PBEsol predicts that V2PtC (R3m) has a B0 of 264 GPa.
PET-MAD-S 1.6 (machine-learned potential) predicts that Al2 Ga1 La1 N4 (Pmm2) has a B0 of 160 GPa.